reaction Ru(CH2CHCHCH2)(PhEt)* → Ru(CH2CHCHCH)(PhEt)* + H* on Ru(0001) precovered with 10.1 H per nm², 1.59 nm² cell, PhEt: ethylbenzene / rev-vdW-DF2 (remark: the barrier may be far too high, as the path may not begin at the reactant's lowest pose; the search may have missed a lower arrangement of the layer) / C-H separation at the saddle point for the dissociating bond: 1.58 angstrom / magnitude of the imaginary vibrational wavenumber at the saddle point, slab kept rigid: 759 cm⁻¹ / net adsorbate charge at the transition state from Bader analysis: -0.41 e / ZPE difference between transition state and initial state: -0.19 eV
CH2CHCHCH2O* → CH2CHCHCHO* + H* on Rh(211) / rev-vdW-DF2 / C-H separation at the saddle point for the dissociating bond: 1.24 angstrom / magnitude of the imaginary vibrational wavenumber at the saddle point, slab kept rigid: 247 cm⁻¹ / net adsorbate charge at the transition state from Bader analysis: -0.42 e / ZPE difference between transition state and initial state: -0.12 eV
reaction Mo(Cp)* + O* → Mo(cyclo[CCHCHCHCH])* + OH* on Mo(321) / rev-vdW-DF2 / C-H separation at the saddle point for the dissociating bond: 1.50 angstrom / H-O bond length in the transition state (forming bond): 1.26 angstrom / magnitude of the imaginary vibrational wavenumber at the saddle point, slab kept rigid: 1478 cm⁻¹ / net adsorbate charge at the transition state from Bader analysis: -1.95 e / ZPE difference between transition state and initial state: -0.11 eV